Relaxed structures from a DFT study of a Si vacancy near the interface of SiO2 on relaxed Si0.5Ge0.5(001)

They can include metastable forms and reference structures, such as a clean host or a free molecule. Learned potentials proposed many of the starting structures, and made any amorphous part.

A periodic cell (Ge47H4O72Si88, charge +2), relaxed in r2SCAN:
211
Lattice="11.1006 0 0 0 11.1006 0 0.0499 0.6202 30.3851" pbc="T T T"
O 10.49 5.431 0.195
O 10.955 0.349 0.368
O 5.329 9.157 0.409
O 3.505 10.961 0.429
Ge 6.619 1.117 0.51
Ge 1.67 7.284 0.479
Si 4.657 4.737 0.711
Si 6.6 6.225 0.775
Si 9.911 10.26 0.795
Si 0.888 1.506 0.883
Si 9.505 4.386 0.943
Si 5.8 8.237 1.675
Si 2.687 0.306 1.799
Ge 5.645 2.903 1.903
Si 2.801 5.689 1.883
Ge 0.078 8.526 1.911
Si 8.195 0.14 2.049
Ge 10.839 2.974 2.283
Si 8.176 5.562 2.391
Ge 4.186 7.157 3.193
Si 6.975 9.661 3.25
Ge 4.098 1.629 3.261
Si 1.408 4.348 3.331
Si 1.5 9.891 3.261
Ge 9.705 7.143 3.35
Ge 9.41 1.506 3.627
Si 6.897 4.072 3.633
Ge 5.303 10.956 4.4
Ge 0.038 0.119 4.694
Si 2.773 2.993 4.726
Ge 5.495 5.701 4.702
Ge 11.085 5.68 4.735
Si 2.838 8.531 4.659
Si 8.359 8.504 4.771
Ge 7.989 2.706 5.368
Ge 1.425 1.566 6.095
Si 4.142 4.352 6.101
Ge 1.46 7.11 6.068
Ge 6.994 7.061 6.1
Si 4.149 9.864 6.144
Si 9.742 9.884 6.095
Si 9.67 4.302 6.201
Ge 5.749 3.015 7.346
Si 2.82 0.179 7.479
Si 8.466 0.191 7.485
Ge 0.076 3.005 7.524
Si 2.815 5.719 7.52
Si 8.382 5.732 7.541
Ge 0.077 8.544 7.527
Ge 5.623 8.532 7.482
Ge 4.289 1.574 8.783
Si 7.018 9.966 8.822
Ge 9.764 1.589 8.899
Si 7.046 4.348 8.891
Si 1.48 4.363 8.899
Ge 4.188 7.136 8.872
Ge 9.75 7.14 8.904
Si 1.49 9.915 8.896
Si 2.898 3.006 10.214
Si 8.373 8.582 10.235
Si 8.396 2.983 10.287
Ge 0.046 5.689 10.294
Ge 5.583 5.711 10.263
Si 2.836 8.529 10.286
Ge 0.087 11.253 10.312
Ge 5.632 11.279 10.272
Ge 7.008 7.149 11.635
Si 4.214 9.899 11.64
Si 9.719 9.901 11.638
Ge 1.531 1.623 11.655
Ge 7.044 1.599 11.69
Si 9.742 4.328 11.683
Si 4.191 4.354 11.656
Ge 1.471 7.095 11.667
Si 8.357 5.707 13.011
Ge 11.098 8.492 12.998
Si 2.888 11.276 13.017
Ge 0.09 3.021 13.095
Ge 5.637 3.064 13.056
Si 2.806 5.657 13.079
Ge 5.574 8.527 13.072
Si 8.405 11.261 13.06
Si 1.425 9.903 14.26
Ge 4.29 1.597 14.415
Ge 9.732 7.018 14.424
Si 7.064 9.86 14.413
Ge 9.754 1.591 14.464
Si 6.978 4.477 14.492
Ge 4.112 7.101 14.459
Si 1.484 4.337 14.569
Si 2.652 8.531 15.718
Si 8.362 3.062 15.785
Si 8.402 8.474 15.782
Ge 0.111 11.223 15.772
Ge 5.743 11.259 15.804
Si 2.85 2.869 15.883
Ge 0.074 5.75 15.979
Ge 5.554 5.848 15.952
Ge 3.784 10.259 16.854
Si 2.042 0.849 16.972
Si 10.209 9.422 16.964
Si 7.166 1.589 17.144
Si 0.86 7.772 17.102
Si 4.252 4.263 17.218
Ge 9.839 4.162 17.345
Si 6.969 7.327 17.293
H 10.832 3.077 17.782
O 8.405 0.944 18.033
O 7.66 6.195 18.222
O 3.315 5.108 18.311
O 6.376 8.448 18.339
H 3.98 9.867 18.309
Si 5.508 2.639 18.409
O 9.796 9.855 18.498
O 1.862 0.732 18.625
O 1.073 7.666 18.746
O 4.369 1.529 18.824
Si 8.809 5.461 19.089
Si 8.901 11.019 19.188
O 0.897 5.173 19.42
O 2.281 3.014 19.532
Si 2.391 4.595 19.549
Si 2.919 1.55 19.554
O 9.859 6.597 19.598
O 6.149 3.178 19.79
Si 0.362 6.654 19.801
Si 6.53 9.124 19.813
O 7.548 10.374 19.8
O 9.812 0.679 20.303
O 5.073 9.636 20.334
O 8.101 4.794 20.391
Si 6.643 4.259 20.871
O 5.55 5.448 20.929
O 7.073 8.051 20.915
O 2.978 5.012 20.982
O 3.131 1.063 21.061
O 3.846 7.451 21.114
O 0.745 6.998 21.322
Si 4.152 5.932 21.567
Si 4.272 8.94 21.573
Si 10.36 11.376 21.784
O 2.962 9.761 22.012
O 9.95 9.824 21.952
O 0.857 11.471 22.042
Si 2.453 11.289 22.233
O 6.74 3.497 22.278
Si 6.812 8.057 22.523
O 5.366 8.771 22.781
O 9.599 1.163 22.891
Si 0.479 6.748 22.893
O 6.838 6.54 23.066
O 4.109 5.789 23.178
O 11.006 5.282 23.269
O 7.949 8.857 23.321
Si 9.544 9.045 23.299
O 10.388 7.7 23.369
O 2.978 0.654 23.688
O 1.841 7.007 23.725
Si 6.395 3.086 23.799
O 4.984 2.325 23.954
Si 9.092 1.884 24.241
O 7.491 2.009 24.276
O 9.725 3.342 24.281
Si 3.135 6.289 24.377
Si 10.055 4.878 24.517
Si 7.115 5.926 24.542
O 9.929 9.854 24.607
O 6.428 4.461 24.671
O 8.71 5.758 24.685
Si 3.922 1.412 24.759
O 2.716 5.013 25.267
O 3.91 7.351 25.314
O 9.521 1.102 25.589
O 2.992 2.417 25.616
O 6.516 6.973 25.636
O 4.626 11.497 25.831
O 10.858 5.052 25.908
Si 10.146 10.755 25.884
O 0.639 10.875 26.136
Si 3.107 3.859 26.314
Si 5.153 7.541 26.332
O 5.2 9.099 26.783
O 4.571 4.115 26.956
Si 4.454 10.504 27.108
O 9.468 10.055 27.187
O 2.872 10.278 27.377
Si 10.579 4.996 27.482
Si 1.424 10.944 27.54
O 2.138 3.869 27.592
O 4.942 6.644 27.673
O 9.076 5.5 27.846
O 1.45 1.372 28.031
O 10.779 3.482 28.073
Si 5.124 5.093 28.106
O 0.525 6.023 28.195
O 6.666 4.644 28.308
Si 1.162 2.901 28.409
O 5.007 11.127 28.531
Si 10.117 9.621 28.595
O 0.579 10.085 28.631
O 10.128 8.041 28.894
Si 7.953 5.323 28.983
Si 0.129 6.974 29.438
O 4.369 4.932 29.543
H 7.406 2.26 29.674
O 7.444 6.716 29.698
O 9.291 10.343 29.793
O 1.437 3.027 30.006
O 8.569 4.374 30.172
Si 5.02 11.231 30.155
H 2.76 8.905 30.372

A periodic cell (Ge47H4O72Si88, charge -1, net moment 1 μB), relaxed in r2SCAN:
211
Lattice="11.1006 0 0 0 11.1006 0 0.0499 0.6202 30.3851" pbc="T T T"
O 8.419 3.693 -0.001
O 10.967 0.387 0.318
O 9.922 5.701 0.419
O 5.445 9.06 0.395
Ge 6.61 1.098 0.468
O 3.544 10.831 0.498
Ge 1.52 7.27 0.577
Si 4.468 4.727 0.713
Si 0.965 1.521 0.759
Si 9.96 10.286 0.832
Si 6.432 6.093 1.013
Si 9.226 4.46 1.257
Si 2.724 0.352 1.815
Ge 5.632 2.922 1.802
Si 5.865 8.269 1.791
Si 8.235 0.185 2.016
Si 2.755 5.756 1.961
Ge 0.065 8.598 2.042
Ge 10.997 3.107 2.109
Si 7.249 4.508 2.816
Ge 9.582 7.012 3.139
Ge 4.175 1.621 3.247
Ge 4.178 7.252 3.221
Si 7.026 9.758 3.311
Si 1.54 9.97 3.29
Ge 9.621 1.606 3.421
Si 1.435 4.409 3.392
Ge 5.695 5.749 4.494
Ge 5.581 0.131 4.611
Ge 0.066 0.185 4.688
Si 2.855 3.027 4.683
Si 8.336 3.16 4.659
Ge 0.012 5.841 4.68
Si 8.475 8.507 4.683
Si 2.866 8.624 4.7
Ge 7 1.636 5.983
Si 4.262 4.408 5.998
Ge 7.045 7.137 6.026
Ge 1.479 1.622 6.067
Si 9.752 4.423 6.073
Ge 1.491 7.184 6.059
Si 4.207 9.95 6.094
Si 9.76 9.92 6.075
Si 8.391 0.225 7.399
Ge 0.064 3.042 7.445
Ge 5.607 3.02 7.432
Si 2.872 5.756 7.405
Ge 5.631 8.567 7.433
Si 2.827 0.196 7.467
Si 8.371 5.74 7.46
Ge 0.078 8.583 7.479
Ge 4.187 1.618 8.844
Ge 9.752 1.607 8.827
Si 1.497 4.398 8.812
Si 7.028 4.368 8.847
Ge 4.205 7.159 8.826
Ge 9.732 7.158 8.845
Si 7.034 9.96 8.804
Si 1.484 9.938 8.875
Si 2.834 3.041 10.222
Si 8.403 3.012 10.226
Ge 0.055 5.723 10.216
Ge 5.602 5.736 10.224
Si 2.849 8.556 10.24
Si 8.361 8.591 10.207
Ge 5.625 11.302 10.227
Ge 0.065 11.304 10.253
Ge 1.492 1.645 11.648
Ge 7.049 1.624 11.64
Si 4.185 4.39 11.621
Si 9.749 4.359 11.631
Ge 1.475 7.117 11.616
Ge 7.005 7.167 11.617
Si 4.219 9.927 11.612
Si 9.722 9.924 11.594
Ge 11.107 8.523 12.944
Ge 5.636 3.088 13.009
Si 2.805 5.688 13.042
Si 8.361 5.726 12.983
Ge 5.579 8.553 13.045
Si 2.882 11.304 12.989
Si 8.404 11.281 13.016
Ge 0.071 3.051 13.075
Si 1.426 9.917 14.234
Ge 4.295 1.625 14.386
Ge 9.742 1.615 14.431
Ge 4.104 7.132 14.431
Ge 9.749 7.054 14.382
Si 7.067 9.886 14.385
Si 1.488 4.364 14.538
Si 6.977 4.487 14.461
Si 2.647 8.551 15.709
Ge 0.112 11.249 15.738
Si 8.351 3.066 15.766
Si 8.424 8.505 15.752
Ge 5.749 11.282 15.779
Si 2.857 2.902 15.866
Ge 0.085 5.787 15.946
Ge 5.542 5.869 15.921
Ge 3.783 10.29 16.827
Si 2.039 0.877 16.939
Si 10.224 9.454 16.951
Si 7.161 1.601 17.133
Si 0.86 7.792 17.105
Si 4.246 4.297 17.223
Si 6.978 7.344 17.229
Ge 9.837 4.195 17.292
H 10.824 3.125 17.781
O 8.368 0.968 18.089
O 7.642 6.227 18.206
O 6.396 8.489 18.273
H 3.971 9.916 18.291
Si 5.514 2.664 18.385
O 3.292 5.098 18.351
O 9.836 9.907 18.497
O 1.852 0.756 18.605
O 4.348 1.576 18.789
O 1.065 7.676 18.764
Si 8.804 5.477 19.037
Si 8.922 11.039 19.205
Si 2.911 1.561 19.53
O 0.879 5.195 19.498
O 2.241 3.013 19.598
Si 2.366 4.594 19.585
O 9.835 6.619 19.582
O 6.18 3.11 19.8
Si 0.332 6.686 19.82
Si 6.563 9.098 19.764
O 7.61 10.324 19.844
O 9.828 0.715 20.326
O 8.107 4.792 20.343
O 5.117 9.621 20.311
Si 6.677 4.217 20.849
O 7.055 7.947 20.817
O 5.541 5.368 20.901
O 3.183 1.035 21.021
O 2.956 5.005 21.025
O 3.88 7.416 21.059
O 0.636 7.075 21.356
Si 4.316 8.9 21.531
Si 4.171 5.903 21.554
Si 10.422 11.445 21.799
O 3.023 9.733 21.993
O 9.914 9.933 22.022
O 0.93 11.428 22.008
Si 2.527 11.267 22.206
O 6.844 3.479 22.267
Si 6.828 7.925 22.425
O 5.413 8.685 22.73
O 9.816 1.331 22.919
O 6.836 6.42 22.995
Si 0.533 6.905 22.958
O 4.176 5.8 23.169
O 8 8.66 23.2
Si 9.517 9.117 23.345
O 11.063 5.477 23.45
O 1.98 7.126 23.629
O 10.605 7.973 23.563
O 3.074 0.637 23.653
Si 6.526 3.05 23.79
O 5.153 2.221 23.909
O 7.675 2.038 24.289
Si 9.285 1.986 24.298
Si 3.187 6.331 24.343
O 9.851 3.472 24.381
Si 7.126 5.91 24.512
O 9.486 10.018 24.647
Si 4.019 1.408 24.727
O 6.501 4.419 24.676
Si 10.101 5.018 24.67
O 8.721 5.851 24.679
O 2.663 5.063 25.18
O 3.938 7.355 25.328
O 3.099 2.498 25.467
O 9.759 1.219 25.64
O 6.516 6.983 25.56
Si 10.091 10.762 25.907
O 4.662 11.531 25.859
O 0.596 10.551 25.995
O 10.756 5.218 26.127
Si 3.066 3.909 26.232
Si 5.197 7.56 26.324
O 5.263 9.126 26.72
O 4.471 4.237 26.956
Si 4.469 10.492 27.109
O 9.428 10.148 27.246
O 2.878 10.209 27.241
O 1.969 3.823 27.383
Si 1.403 10.812 27.385
O 1.351 1.294 27.654
Si 10.416 4.907 27.681
O 5.028 6.7 27.678
O 10.667 3.327 28.021
O 8.886 5.349 27.998
Si 1.09 2.775 28.224
Si 5.016 5.153 28.174
O 6.494 4.59 28.514
O 0.301 5.778 28.625
Si 10.127 9.61 28.61
O 0.599 10.049 28.563
O 4.955 11.054 28.557
O 10.104 8.012 28.782
Si 7.81 5.226 29.207
O 4.104 5.084 29.504
H 7.365 2.144 29.57
Si 10.968 6.94 29.68
O 1.564 2.815 29.759
O 9.355 10.299 29.837
O 7.327 6.609 29.947
H 2.592 8.72 30.186
Si 5.055 11.143 30.206

A periodic cell (Ge47H4O72Si88, charge -2), relaxed in r2SCAN:
211
Lattice="11.1006 0 0 0 11.1006 0 0.0499 0.6202 30.3851" pbc="T T T"
O 10.338 5.522 0.193
O 10.963 0.295 0.331
O 5.384 9.06 0.392
Ge 1.671 7.247 0.548
O 3.555 10.878 0.478
Ge 6.64 1.083 0.581
Si 0.964 1.402 0.841
Si 4.693 4.688 0.784
Si 9.927 10.216 0.835
Si 6.62 6.164 0.87
Si 9.513 4.353 0.984
Si 5.888 8.222 1.734
Si 2.725 0.258 1.854
Si 2.849 5.668 1.936
Ge 5.583 2.814 2.009
Ge 0.075 8.492 1.97
Si 8.234 0.072 2.082
Ge 10.984 2.963 2.172
Si 8.156 5.417 2.489
Ge 4.268 7.105 3.256
Si 6.906 9.696 3.32
Si 1.572 9.81 3.288
Ge 4.136 1.452 3.405
Si 1.458 4.323 3.365
Ge 9.69 7.067 3.377
Ge 9.584 1.488 3.514
Si 6.894 3.896 3.773
Ge 0.106 11.169 4.648
Si 2.818 2.964 4.748
Si 2.903 8.499 4.709
Si 8.345 8.49 4.733
Ge 5.764 0.179 4.824
Ge 5.5 5.586 4.802
Ge 0.014 5.663 4.761
Ge 8.25 2.485 5.332
Si 9.682 9.947 6.038
Ge 1.423 1.555 6.098
Ge 6.984 7.063 6.109
Ge 1.423 7.157 6.077
Si 4.194 9.922 6.051
Si 4.094 4.307 6.24
Si 9.704 4.291 6.18
Si 8.308 0.484 7.117
Ge 5.698 2.831 7.318
Ge 5.58 8.573 7.448
Si 2.82 0.16 7.47
Ge 0.079 3.016 7.537
Si 8.326 5.672 7.526
Si 2.741 5.758 7.511
Ge 11.083 8.597 7.478
Si 6.988 10.111 8.665
Ge 9.665 1.602 8.807
Ge 4.147 1.666 8.824
Si 6.891 4.314 8.845
Si 1.43 4.403 8.919
Ge 4.154 7.167 8.854
Ge 9.658 7.163 8.854
Si 1.429 9.938 8.863
Si 8.293 8.685 10.128
Ge 5.558 0.226 10.198
Si 8.327 3.021 10.219
Ge 5.556 5.74 10.238
Si 2.787 8.563 10.25
Ge 11.099 11.305 10.238
Si 2.798 3.033 10.26
Ge 11.063 5.737 10.263
Ge 6.991 1.622 11.637
Ge 1.421 1.659 11.649
Si 4.144 4.396 11.643
Si 9.658 4.362 11.646
Ge 1.421 7.123 11.632
Ge 6.944 7.231 11.576
Si 4.166 9.948 11.602
Si 9.661 9.937 11.584
Ge 11.048 8.537 12.943
Ge 5.595 3.095 13.023
Si 8.285 5.765 12.964
Ge 5.521 8.577 13.04
Si 2.823 11.319 12.981
Si 8.348 11.29 13.019
Ge 11.104 3.064 13.079
Si 2.758 5.693 13.056
Si 1.374 9.932 14.231
Ge 4.24 1.635 14.39
Ge 9.686 1.625 14.438
Ge 4.062 7.144 14.433
Ge 9.689 7.062 14.374
Si 7.01 9.896 14.388
Si 1.433 4.367 14.54
Si 6.925 4.511 14.465
Si 8.367 8.511 15.75
Si 2.602 8.565 15.7
Ge 0.065 11.264 15.744
Si 8.302 3.085 15.772
Ge 5.698 11.294 15.787
Si 2.805 2.912 15.877
Ge 0.033 5.797 15.935
Ge 5.497 5.885 15.937
Ge 3.733 10.298 16.836
Si 10.177 9.454 16.933
Si 1.991 0.887 16.954
Si 7.123 1.607 17.135
Si 0.815 7.798 17.083
Si 4.21 4.298 17.226
Si 6.944 7.351 17.249
Ge 9.801 4.205 17.293
H 10.792 3.14 17.785
O 8.336 0.973 18.092
O 7.627 6.248 18.234
O 6.365 8.488 18.311
H 3.918 9.914 18.301
Si 5.48 2.666 18.384
O 3.281 5.087 18.387
O 9.785 9.887 18.488
O 1.81 0.77 18.626
O 1.032 7.681 18.744
O 4.314 1.582 18.808
Si 8.789 5.482 19.049
Si 8.892 11.033 19.193
Si 2.88 1.561 19.549
O 0.87 5.203 19.523
Si 2.352 4.593 19.619
O 9.821 6.613 19.623
O 2.215 3.013 19.658
O 6.14 3.122 19.802
Si 0.323 6.698 19.816
Si 6.544 9.106 19.793
O 7.582 10.339 19.861
O 9.826 0.685 20.311
O 8.089 4.784 20.353
O 5.1 9.623 20.352
Si 6.659 4.211 20.854
O 5.538 5.375 20.933
O 7.055 7.972 20.86
O 3.162 1.014 21.035
O 2.946 5.013 21.058
O 3.88 7.417 21.12
O 0.675 7.122 21.337
Si 4.167 5.897 21.591
Si 4.313 8.903 21.579
Si 10.407 11.401 21.78
O 3.013 9.725 22.044
O 9.928 9.876 21.997
O 0.911 11.415 22.032
Si 2.51 11.261 22.23
O 6.823 3.459 22.268
Si 6.833 7.947 22.468
O 5.417 8.705 22.776
O 9.754 1.264 22.89
Si 0.535 6.872 22.924
O 6.839 6.438 23.031
O 4.18 5.772 23.205
O 11.009 5.432 23.3
O 8.008 8.679 23.253
Si 9.544 9.094 23.346
O 10.607 7.925 23.561
O 3.054 0.644 23.675
O 1.954 7.035 23.669
Si 6.508 3.035 23.792
O 5.115 2.242 23.928
O 9.753 3.453 24.245
Si 9.235 1.95 24.254
O 7.624 1.978 24.28
Si 3.191 6.289 24.386
Si 7.139 5.902 24.537
Si 10.089 4.976 24.555
O 9.594 10.017 24.63
O 6.531 4.402 24.677
O 8.74 5.852 24.692
Si 4.014 1.391 24.754
O 2.725 5.019 25.252
O 3.935 7.346 25.346
O 3.1 2.453 25.543
O 9.756 1.235 25.608
O 6.514 6.951 25.603
O 4.69 11.493 25.85
O 10.877 5.105 25.949
Si 10.144 10.793 25.898
O 0.651 10.638 26.017
Si 3.15 3.87 26.303
Si 5.188 7.53 26.361
O 5.263 9.095 26.767
O 4.593 4.167 26.956
Si 4.502 10.489 27.136
O 9.475 10.164 27.226
O 2.908 10.232 27.28
Si 1.444 10.862 27.423
O 2.141 3.819 27.532
Si 10.593 4.97 27.536
O 1.409 1.334 27.724
O 4.997 6.647 27.7
O 9.085 5.462 27.864
O 10.793 3.424 28.026
Si 5.163 5.091 28.16
Si 1.173 2.807 28.32
O 6.703 4.627 28.298
O 0.551 5.937 28.29
Si 10.163 9.622 28.598
O 0.625 10.094 28.58
O 5.007 11.084 28.562
O 10.215 8.025 28.744
Si 7.979 5.281 29.04
Si 0.135 6.97 29.481
O 4.409 4.91 29.573
H 7.355 2.231 29.699
O 7.458 6.652 29.757
O 9.337 10.258 29.815
O 1.543 2.805 29.876
O 8.618 4.304 30.176
Si 5.072 11.167 30.226
H 2.732 8.855 30.355

A periodic cell (Ge47H4O72Si88, charge -4), relaxed in r2SCAN:
211
Lattice="11.1006 0 0 0 11.1006 0 0.0499 0.6202 30.3851" pbc="T T T"
O 10.979 0.375 0.31
O 9.899 5.671 0.424
O 5.476 9.069 0.359
Ge 6.613 1.121 0.482
O 3.558 10.818 0.488
Ge 1.51 7.266 0.623
Si 4.491 4.766 0.72
Si 0.992 1.496 0.77
Si 9.961 10.295 0.859
Si 6.464 6.093 1.016
Si 9.227 4.37 1.228
Si 2.742 0.346 1.817
Ge 5.664 2.965 1.824
Si 5.866 8.255 1.764
Si 8.237 0.199 2.035
Si 2.771 5.763 1.986
Ge 11.036 3.093 2.084
Ge 0.047 8.601 2.08
Si 7.345 4.57 2.761
Ge 4.189 1.635 3.247
Ge 9.552 7.008 3.173
Ge 4.197 7.265 3.239
Si 7.017 9.751 3.307
Si 1.543 9.981 3.31
Ge 9.634 1.626 3.437
Si 1.44 4.407 3.399
Ge 5.715 5.704 4.464
Ge 5.583 0.134 4.618
Si 8.331 3.2 4.643
Ge 0.061 0.195 4.701
Si 2.862 3.035 4.699
Ge 11.102 5.83 4.693
Si 8.457 8.51 4.708
Si 2.863 8.628 4.706
Ge 7.012 1.652 5.976
Si 4.261 4.425 6.016
Ge 7.016 7.121 6.032
Ge 1.481 1.63 6.084
Si 9.748 4.409 6.094
Ge 1.488 7.181 6.065
Si 9.753 9.923 6.087
Si 4.203 9.952 6.105
Si 8.378 0.235 7.394
Ge 5.607 3.026 7.437
Si 2.864 5.745 7.407
Ge 5.63 8.571 7.443
Si 2.827 0.196 7.474
Ge 0.067 3.054 7.468
Si 8.367 5.739 7.462
Ge 0.073 8.584 7.488
Ge 9.731 1.613 8.834
Si 1.508 4.404 8.831
Ge 4.19 7.157 8.83
Si 7.035 9.971 8.812
Ge 4.186 1.619 8.856
Si 7.034 4.37 8.857
Ge 9.723 7.154 8.859
Si 1.486 9.94 8.886
Si 8.394 3.022 10.232
Si 2.838 3.056 10.228
Ge 0.057 5.722 10.228
Ge 5.594 5.729 10.221
Si 2.847 8.561 10.239
Si 8.357 8.601 10.208
Ge 0.056 11.306 10.247
Ge 5.636 11.301 10.233
Ge 1.494 1.641 11.631
Si 4.179 4.39 11.635
Si 9.731 4.371 11.632
Ge 1.48 7.125 11.628
Ge 7.009 7.162 11.61
Si 4.211 9.932 11.601
Si 9.717 9.93 11.597
Ge 7.047 1.632 11.656
Ge 11.102 8.534 12.941
Si 2.872 11.3 12.941
Ge 5.644 3.12 13.025
Si 2.806 5.681 13.037
Si 8.355 5.726 12.968
Ge 5.584 8.57 13.036
Si 8.402 11.283 13.004
Ge 0.081 3.067 13.059
Si 1.431 9.93 14.214
Ge 4.272 1.633 14.372
Ge 9.741 1.624 14.42
Ge 4.098 7.14 14.424
Ge 9.734 7.059 14.384
Si 7.067 9.906 14.389
Si 1.507 4.362 14.538
Si 6.99 4.513 14.486
Si 8.428 8.527 15.745
Si 2.645 8.572 15.691
Ge 0.129 11.263 15.718
Si 8.347 3.074 15.756
Ge 5.762 11.317 15.77
Si 2.868 2.93 15.873
Ge 0.097 5.799 15.921
Ge 5.54 5.874 15.914
Ge 3.791 10.312 16.809
Si 2.05 0.896 16.926
Si 10.241 9.466 16.927
Si 7.171 1.608 17.126
Si 0.864 7.799 17.079
Si 4.259 4.307 17.211
Si 6.977 7.36 17.2
Ge 9.852 4.197 17.257
H 10.828 3.145 17.817
O 8.383 1.017 18.134
O 7.644 6.264 18.214
Si 5.523 2.68 18.349
O 6.399 8.502 18.276
H 3.958 9.922 18.277
O 3.314 5.098 18.385
O 9.86 9.927 18.489
O 1.852 0.77 18.607
O 4.358 1.589 18.784
O 1.068 7.666 18.756
Si 8.808 5.476 18.996
Si 8.944 11.052 19.195
Si 2.927 1.565 19.515
O 0.886 5.184 19.532
Si 2.379 4.591 19.596
O 9.836 6.604 19.595
O 2.252 3.01 19.661
O 6.157 3.095 19.809
Si 0.333 6.68 19.803
Si 6.587 9.108 19.752
O 7.649 10.318 19.864
O 9.851 0.709 20.346
O 8.109 4.784 20.313
O 5.149 9.637 20.33
Si 6.686 4.209 20.82
O 7.064 7.947 20.813
O 5.558 5.37 20.916
O 3.211 1.015 21.007
O 2.957 5.017 21.05
O 3.901 7.422 21.06
O 0.63 7.086 21.35
Si 4.184 5.905 21.549
Si 4.342 8.903 21.53
Si 10.45 11.444 21.805
O 3.047 9.727 22.01
O 0.957 11.431 22.024
O 9.955 9.931 22.052
Si 2.556 11.266 22.195
O 6.873 3.488 22.256
Si 6.844 7.922 22.414
O 5.43 8.677 22.738
O 9.85 1.327 22.939
Si 0.535 6.895 22.943
O 6.866 6.421 22.995
O 4.196 5.816 23.171
O 8.014 8.664 23.19
O 11.064 5.466 23.439
Si 9.531 9.108 23.355
O 3.101 0.641 23.645
O 1.979 7.117 23.623
O 10.608 7.954 23.579
Si 6.548 3.058 23.771
O 5.181 2.219 23.896
Si 9.308 1.982 24.312
O 7.699 2.051 24.282
Si 3.194 6.334 24.336
O 9.887 3.461 24.422
Si 7.137 5.91 24.511
Si 4.043 1.415 24.718
O 6.508 4.42 24.668
Si 10.122 5.019 24.68
O 8.732 5.836 24.689
O 9.478 9.99 24.67
O 2.67 5.063 25.17
O 3.936 7.362 25.324
O 3.123 2.508 25.451
O 6.517 6.986 25.55
O 9.753 1.196 25.651
O 4.684 11.539 25.85
Si 10.092 10.74 25.924
O 0.598 10.532 25.988
O 10.793 5.247 26.124
Si 3.078 3.915 26.23
Si 5.199 7.564 26.321
O 5.268 9.134 26.703
O 4.48 4.254 26.943
Si 4.482 10.504 27.11
O 2.888 10.226 27.216
O 9.44 10.129 27.264
O 1.979 3.814 27.373
Si 1.407 10.813 27.378
O 1.336 1.299 27.613
Si 10.429 4.928 27.68
O 5.026 6.707 27.668
O 8.894 5.374 27.946
O 10.675 3.339 27.99
Si 1.089 2.773 28.219
Si 5.032 5.158 28.176
O 6.518 4.595 28.453
O 4.967 11.071 28.544
O 0.308 5.779 28.638
Si 10.144 9.6 28.639
O 0.615 10.049 28.555
O 10.125 8.004 28.799
Si 7.827 5.231 29.176
O 4.126 5.077 29.498
H 7.367 2.122 29.565
O 1.569 2.787 29.742
Si 10.968 6.925 29.726
O 9.37 10.301 29.848
O 7.328 6.602 29.902
H 2.558 8.713 30.193
Si 5.077 11.158 30.212
O 8.508 4.272 30.289
